DFT results

DFT (PBEsol) run on CuInPI (space group #24), -1.5% biaxial strain in the (100) plane finished: longest distance from I to its first shell of neighbours = 2.982 Å, strain normal to the (100) plane = 1.929 %